bare GaN(10-10), surface Ga atom (bonded to H and 3 N; 0.1 Å below the adsorbate-free surface's top heavy atom) beside reacted B2H6 (rearranged), coverage 1.01 per nm² / r2SCAN ΔSCF on r2SCAN+rVV10 geometries (remark: its lab check passed, but had no case like this; other products may be lower) / core-level Ga 2p3/2 binding-energy shift (relative to the substrate's own line): 0.91 eV / initial-state part of the Ga 2p3/2 shift (relative to the substrate's own line): 0.78 eV / final-state (screening) part of the Ga 2p3/2 shift (relative to the substrate's own line): 0.13 eV